Simulation summary

Crystal  Space group  Method  Result
K2TlCuBr5  Cmc21, no. 36  r²SCAN+U+rVV10  electric field gradient V_zz at Tl -6.65 ×10²¹ V/m²; asymmetry parameter η of the Tl EFG tensor 0.16; electric field gradient V_zz at Cu 2.56 ×10²¹ V/m²; asymmetry parameter η of the Cu EFG tensor 0.14; Cu NQCC (absolute value) 13.6 MHz; highest NQR transition frequency for Cu 6.84 MHz
AuSiTe  C2/m, no. 12  r²SCAN+rVV10  E_form 0.01 eV/atom
YInTe2  P3m1, no. 156  r²SCAN+rVV10  calculated direct gap E_g,dir with spin-orbit coupling included 1.60 eV
Mn4Fe3Ga2  P-1, no. 2  r2SCAN meta-GGA  shear modulus μ 44.0 GPa; Young's modulus E 116 GPa; Poisson's coefficient ν 0.31; crystal density 7.27 g/cm³; K 104 GPa; universal elastic anisotropy (A_U) 8.8
CoRhAl2  P4/mmm, no. 123  r2SCAN meta-GGA  plasma frequency ω_p 3.95 eV; Fermi velocity v_F (rms) 5.67 ×10⁵ m/s; ρ_0 × λ 19.9 ×10⁻¹⁶ Ω m²; ω_p,min 3.38 eV; largest intraband plasma frequency 4.21 eV; figure of merit ρλ along the optimal transport axis 17.1 ×10⁻¹⁶ Ω m²
struvite (NH4MgPO4·6H2O)  -  r²SCAN+rVV10  Mg NQCC (absolute value) 3.77 MHz; highest NQR transition frequency for Mg 1.09 MHz; electric field gradient V_zz at P 0.25 ×10²¹ V/m²; asymmetry parameter η of the P EFG tensor 0.19
CuInSn2Se5  Cmc21, no. 36  r²SCAN+rVV10  first-neighbor distance r(Cu–Se) 2.36 Å; first-neighbor distance r(In–Se) 2.63 Å; first-neighbor distance r(Sn–Se) 2.66 Å
LaNi2GaGe  P4/nmm, no. 129  r2SCAN meta-GGA  N_5d(E_F) of La in states/(eV·La atom) 0.87; N_4f(E_F) of La in states/(eV·La atom) 0.090; N_3d(E_F) of Ni in states/(eV·Ni atom) 0.77; N_4s(E_F) of Ga in states/(eV·Ga atom) 0.030; N_4p(E_F) of Ga in states/(eV·Ga atom) 0.59; N_4s(E_F) of Ge in states/(eV·Ge atom) 0.057